DFT results

We ran r²SCAN on Bi₂ZrTi₃P₂ (P6̄m2, No. 187) (at 5 GPa) and found that its change in volume is -4.051 %. We ran rev-vdW-DF2 on Ti4AuAl3 (P4/mmm) (on the lattice of Ti4AuIn3) and found that its density of states within about 0.2 eV of the Fermi level is 1.069 states/eV per atom.